Calculated properties

tetragonal SrCuF₄ [I4₁/a, tetragonal]
functional: SevenNet-l3i5 (machine-learned potential)
remark: without LO-TO splitting
highest zone-center phonon frequency: 460 cm⁻¹